[r2SCAN] Ag₃AlGa₂Se₆ in P31m (remark: doubtful: the cell and its end members may not have kept one structure): AgAlSe₂–AgGaSe₂ mixing energy (P3m1 endmembers as reference) = 1.029 meV atom⁻¹